We ran r²SCAN on the (Ga_Si + Pt_Si) complex in diamond cubic silicon (space group Fd3̄m, No. 227) (spin magnetic moments of 0 and 1 μB in charge states +1 and 0, respectively) (remark: this method missed its lab check) and found that its (0/+1) thermodynamic transition level above the valence band edge is 0.29 eV and its (0/+1) thermodynamic transition level below the conduction band edge is 0.49 eV.